Calculated properties

Compound, Case, Functional, Remark, Result
the intermediate in the aqueous cleavage of the Ge-O bond of GeH3-OH by H3PO4, "3 further explicit waters, etchant at 1 mol/L, associative path; at this point: adduct", ωB97M-V/SMD//B3LYP-D4, -, bond order (Wiberg) of the Ge–O linkage to the departing fragment 0.27; IAO charge on the central Ge atom 0.80 e; leaving-oxygen IAO charge -0.70 e
second transition state in the aqueous cleavage of the Ge-O bond of Ge(OH)3-OGe(OH)3 (a cluster model of GeO2) by HF2⁻ with NH4⁺, "3 further explicit waters, etchant at 1 mol/L, its parts already together, associative path; at this point: H transfer", ωB97M-V/SMD//B3LYP-D4, -, bond order (Wiberg) of the Ge–O linkage to the departing fragment 0.47; IAO charge on the central Ge atom 1.77 e; leaving-oxygen IAO charge -0.86 e
the first intermediate in the aqueous cleavage of the Ge-O bond of GeH3-OH by HF, "3 further explicit waters, etchant at 1 mol/L, associative path; at this point: adduct", ωB97M-V/SMD//B3LYP-D4, -, bond order (Wiberg) of the Ge–O linkage to the departing fragment 0.53; IAO charge on the central Ge atom 0.82 e; leaving-oxygen IAO charge -0.90 e; WBI of the newly formed Ge–F bond 0.26
second intermediate in the aqueous cleavage of the Ge-O bond of Ge(OH)2F-OSiH3 (a cluster model of SiGe's oxide) by water, "3 further explicit waters, in pure water, associative path; at this point: adduct", ωB97M-V/SMD//B3LYP-D4, -, bond order (Wiberg) of the Ge–O linkage to the departing fragment 0.54; IAO charge on the central Ge atom 1.76 e; leaving-oxygen IAO charge -0.97 e
the third transition state in the aqueous cleavage of the Ge-O bond of Ge(OH)3-OGe(OH)3 (a cluster model of GeO2) by NH3, "3 further explicit waters, etchant at 1 mol/L, associative path; at this point: 2 H transfers", ωB97M-V/SMD//B3LYP-D4, -, bond order (Wiberg) of the Ge–O linkage to the departing fragment 0.41; IAO charge on the central Ge atom 1.65 e; leaving-oxygen IAO charge -0.89 e
the first intermediate in the aqueous cleavage of the Ge-O bond of Ge(OH)F2-OGe(OH)3 (a cluster model of GeO2) by acid hydrolysis with H3O⁺, "3 further explicit waters, etchant at 1 mol/L, associative path; at this point: adduct", ωB97M-V/SMD//B3LYP-D4, -, bond order (Wiberg) of the Ge–O linkage to the departing fragment 0.73; IAO charge on the central Ge atom 1.86 e; leaving-oxygen IAO charge -0.92 e
the first intermediate in the aqueous cleavage of the Ge-O bond of GeH(GeH3)2-OH (a cluster model of germanium) by F⁻, "3 further explicit waters, etchant at 1 mol/L, associative path; at this point: adduct", ωB97M-V/SMD//B3LYP-D4, -, bond order (Wiberg) of the Ge–O linkage to the departing fragment 0.56; IAO charge on the central Ge atom 0.59 e; leaving-oxygen IAO charge -0.90 e; WBI of the newly formed Ge–F bond 0.20
the second intermediate in the aqueous cleavage of the Ge-O bond of Ge(OH)2F-OSiH3 (a cluster model of SiGe's oxide) by HCl, "3 further explicit waters, etchant at 1 mol/L, its parts already together, associative path; at this point: adduct", ωB97M-V/SMD//B3LYP-D4, -, bond order (Wiberg) of the Ge–O linkage to the departing fragment 0.40; IAO charge on the central Ge atom 1.63 e; leaving-oxygen IAO charge -0.84 e; WBI of the newly formed Ge–Cl bond 0.82
fourth transition state in the aqueous cleavage of the Ge-O bond of GeF3-OSiH3 (a cluster model of SiGe's oxide) by HF with H3O⁺, "3 further explicit waters, etchant at 1 mol/L, its parts already together, associative path; at this point: Ge-O breaks", ωB97M-V/SMD//B3LYP-D4, the vibrations don't confirm a saddle, bond order (Wiberg) of the Ge–O linkage to the departing fragment 0.03; IAO charge on the central Ge atom 1.94 e; leaving-oxygen IAO charge -0.84 e
second intermediate in the aqueous cleavage of the Ge-O bond of GeF3-OSiH3 (a cluster model of SiGe's oxide) by water, "3 further explicit waters, in pure water, associative path; at this point: adduct", ωB97M-V/SMD//B3LYP-D4, -, bond order (Wiberg) of the Ge–O linkage to the departing fragment 0.64; IAO charge on the central Ge atom 1.83 e; leaving-oxygen IAO charge -1.00 e
the first intermediate in the aqueous cleavage of the Ge-O bond of GeF3-OGe(OH)3 (a cluster model of GeO2) by HF2⁻, "3 further explicit waters, etchant at 1 mol/L, associative path; at this point: adduct", ωB97M-V/SMD//B3LYP-D4, -, bond order (Wiberg) of the Ge–O linkage to the departing fragment 0.75; IAO charge on the central Ge atom 1.91 e; leaving-oxygen IAO charge -0.94 e
the second transition state in the aqueous cleavage of the Ge-O bond of Ge(OGeH3)(OH)2-OGeH3 (a cluster model of GeO2) by F⁻, "3 further explicit waters, etchant at 1 mol/L, associative path; at this point: Ge-O breaks and 2 H transfers", ωB97M-V/SMD//B3LYP-D4, -, bond order (Wiberg) of the Ge–O linkage to the departing fragment 0.37; IAO charge on the central Ge atom 1.72 e; leaving-oxygen IAO charge -0.82 e
second transition state for hydrolysis of the Ge–O bond in the GeO₂ cluster model GeCl₃-OGeH₃ in water, "3 further explicit waters, in pure water, associative path; at this point: H transfer", ωB97M-V/SMD//B3LYP-D4, -, bond order (Wiberg) of the Ge–O linkage to the departing fragment 0.75; IAO charge on the central Ge atom 1.27 e; leaving-oxygen IAO charge -0.91 e
the second intermediate in the aqueous cleavage of the Ge-O bond of GeCl3-OGeH3 (a cluster model of GeO2) by acid hydrolysis with H3O⁺, "3 further explicit waters, etchant at 1 mol/L, associative path; at this point: adduct", ωB97M-V/SMD//B3LYP-D4, -, bond order (Wiberg) of the Ge–O linkage to the departing fragment 0.60; IAO charge on the central Ge atom 1.27 e; leaving-oxygen IAO charge -0.76 e
second transition state in the aqueous cleavage of the Ge-O bond of GeCl(OH)2-OGeH3 (a cluster model of GeO2) by H2O2 (keeping its O-O bond), "3 further explicit waters, etchant at 1 mol/L, associative path; at this point: H transfer", ωB97M-V/SMD//B3LYP-D4, -, bond order (Wiberg) of the Ge–O linkage to the departing fragment 0.51; IAO charge on the central Ge atom 1.59 e; leaving-oxygen IAO charge -0.82 e
third intermediate in the aqueous cleavage of the Ge-O bond of Ge(OH)F2-OGe(OH)3 (a cluster model of GeO2) by HCl, "3 further explicit waters, etchant at 1 mol/L, its parts already together, associative path; at this point: adduct", ωB97M-V/SMD//B3LYP-D4, -, bond order (Wiberg) of the Ge–O linkage to the departing fragment 0.38; IAO charge on the central Ge atom 1.65 e; leaving-oxygen IAO charge -0.78 e; WBI of the newly formed Ge–Cl bond 0.71
third transition state in the aqueous cleavage of the Ge-O bond of Ge(OH)3-OSiH3 (a cluster model of SiGe's oxide) by two HF, "3 further explicit waters, etchant at 1 mol/L, its parts already together, associative path; at this point: Ge-F forms and H transfer", ωB97M-V/SMD//B3LYP-D4, -, bond order (Wiberg) of the Ge–O linkage to the departing fragment 0.66; IAO charge on the central Ge atom 1.75 e; leaving-oxygen IAO charge -0.99 e; Wiberg index for the partially formed Ge-F bond 0.18
reaction intermediate for cleavage of the Ge–O bond in Ge(OGeH₃)(OH)₂-OGeH₃ (GeO₂ cluster model) by HCl in aqueous solution, "3 further explicit waters, etchant at 1 mol/L, its parts already together, associative path; at this point: adduct", ωB97M-V/SMD//B3LYP-D4, -, bond order (Wiberg) of the Ge–O linkage to the departing fragment 0.46; IAO charge on the central Ge atom 1.61 e; leaving-oxygen IAO charge -0.78 e; WBI of the newly formed Ge–Cl bond 0.56
second TS in the aqueous Ge-O bond-breaking reaction between HF and the GeCl(OH)₂-OGeH₃ cluster model of GeO₂, "3 further explicit waters, etchant at 1 mol/L, associative path; at this point: H transfer", ωB97M-V/SMD//B3LYP-D4, -, bond order (Wiberg) of the Ge–O linkage to the departing fragment 0.61; IAO charge on the central Ge atom 1.66 e; leaving-oxygen IAO charge -0.81 e
the second transition state in the aqueous cleavage of the Ge-O bond of Ge(OGeH3)(OH)2-OGeH3 (a cluster model of GeO2) by HCl, "3 further explicit waters, etchant at 1 mol/L, its parts already together, associative path; at this point: Ge-O breaks", ωB97M-V/SMD//B3LYP-D4, -, bond order (Wiberg) of the Ge–O linkage to the departing fragment 0.16; IAO charge on the central Ge atom 1.59 e; leaving-oxygen IAO charge -0.83 e
second intermediate in the aqueous cleavage of the Ge-O bond of GeF3-OSiH3 (a cluster model of SiGe's oxide) by HCl, "3 further explicit waters, etchant at 1 mol/L, its parts already together, associative path; at this point: adduct", ωB97M-V/SMD//B3LYP-D4, -, bond order (Wiberg) of the Ge–O linkage to the departing fragment 0.53; IAO charge on the central Ge atom 1.68 e; leaving-oxygen IAO charge -0.93 e; WBI of the newly formed Ge–Cl bond 0.71
the third transition state in the aqueous cleavage of the Ge-O bond of Ge(OH)3-OGeH3 (a cluster model of GeO2) by water, "3 further explicit waters, in pure water, associative path; at this point: H transfer", ωB97M-V/SMD//B3LYP-D4, -, bond order (Wiberg) of the Ge–O linkage to the departing fragment 0.55; IAO charge on the central Ge atom 1.72 e; leaving-oxygen IAO charge -0.83 e
second transition state in the aqueous cleavage of the Ge-O bond of Ge(OH)3-OSi(OH)3 (a cluster model of SiGe's oxide) by F⁻, "3 further explicit waters, etchant at 1 mol/L, associative path; at this point: Ge-O breaks", ωB97M-V/SMD//B3LYP-D4, -, bond order (Wiberg) of the Ge–O linkage to the departing fragment 0.07; IAO charge on the central Ge atom 1.81 e; leaving-oxygen IAO charge -1.06 e
the first transition state in the aqueous cleavage of the Ge-O bond of Ge(OH)2F-OSiH3 (a cluster model of SiGe's oxide) by OH⁻, "3 further explicit waters, etchant at 1 mol/L, associative path; at this point: Ge-O forms and 2 H transfers", ωB97M-V/SMD//B3LYP-D4, -, bond order (Wiberg) of the Ge–O linkage to the departing fragment 0.70; IAO charge on the central Ge atom 1.75 e; leaving-oxygen IAO charge -0.98 e; Wiberg index for the partially formed Ge-O bond 0.33
second intermediate in the aqueous cleavage of the Ge-O bond of GeF3-OSiH3 (a cluster model of SiGe's oxide) by HF2⁻, "3 further explicit waters, etchant at 1 mol/L, associative path; at this point: adduct", ωB97M-V/SMD//B3LYP-D4, -, bond order (Wiberg) of the Ge–O linkage to the departing fragment 0.54; IAO charge on the central Ge atom 1.86 e; leaving-oxygen IAO charge -0.96 e
first intermediate in the aqueous cleavage of the Ge-O bond of Ge(OH)3-OGeH3 (a cluster model of GeO2) by H2O2 (keeping its O-O bond), "3 further explicit waters, etchant at 1 mol/L, associative path; at this point: adduct", ωB97M-V/SMD//B3LYP-D4, -, bond order (Wiberg) of the Ge–O linkage to the departing fragment 0.73; IAO charge on the central Ge atom 1.74 e; leaving-oxygen IAO charge -0.92 e